DFT results

formula	space group	method	result
AlSi$_{29}$C$_{29}$N	Cm	the study of doping limits (r2SCAN, against HSE06's band edges)	CBM energy minus n-type Fermi-level pinning energy 0.79 eV; p-type doping limit above the VBM 0.75 eV; lower of the two doping limits, each measured into the gap from its band edge 0.75 eV
Ag$_2$ZnSiSe$_4$	I$\bar{4}$	the study of doping limits (r2SCAN, against HSE06's band edges)	CBM energy minus n-type Fermi-level pinning energy 0.73 eV; p-type doping limit above the VBM 0.24 eV; lower of the two doping limits, each measured into the gap from its band edge 0.24 eV
Ga$_{14}$Se$_{19}$	C2	the study of doping limits (r2SCAN+rVV10, against HSE06's band edges)	CBM energy minus n-type Fermi-level pinning energy 0.09 eV
ordered CdTe$_{0.5}$S$_{0.5}$	P3m1	the study of doping limits (r2SCAN+rVV10, against HSE06's band edges)	CBM energy minus n-type Fermi-level pinning energy -0.83 eV; p-type doping limit above the VBM -0.59 eV
NaCdIn$_3$(P$_2$S$_6$)$_3$	R3	the study of doping limits (r2SCAN+rVV10, against HSE06's band edges)	CBM energy minus n-type Fermi-level pinning energy 0.93 eV
Li$_3$CuGa$_2$Al$_2$Ge$_8$N$_{16}$	P1	the study of doping limits (r2SCAN, against HSE06's band edges)	CBM energy minus n-type Fermi-level pinning energy 0.85 eV; p-type doping limit above the VBM 0.89 eV; lower of the two doping limits, each measured into the gap from its band edge 0.85 eV
PtGaSe$_3$	P$\bar{3}$m1	the study of doping limits (r2SCAN+rVV10, against HSE06's band edges)	CBM energy minus n-type Fermi-level pinning energy 0.28 eV
LuAg$_4$Sc$_3$S$_8$	Pm	the study of doping limits (r2SCAN, against HSE06's band edges)	CBM energy minus n-type Fermi-level pinning energy 1.39 eV
Zn$_2$GeSiP$_4$	I$\bar{4}$	the study of doping limits (r2SCAN, against HSE06's band edges)	CBM energy minus n-type Fermi-level pinning energy 0.09 eV; p-type doping limit above the VBM -0.05 eV
orthorhombic Li2MgSiTe3Se	Pna21, no. 33	the study of doping limits (r2SCAN, against HSE06's band edges)	CBM energy minus n-type Fermi-level pinning energy 1.19 eV; p-type doping limit above the VBM 0.78 eV; lower of the two doping limits, each measured into the gap from its band edge 0.78 eV
GaNb$_3$O$_9$	Pmc2$_1$	the study of doping limits (r2SCAN, against HSE06's band edges)	CBM energy minus n-type Fermi-level pinning energy 0.26 eV
CuZn$_2$AlSi$_2$O$_8$	R3	the study of doping limits (r2SCAN, against HSE06's band edges)	CBM energy minus n-type Fermi-level pinning energy 1.72 eV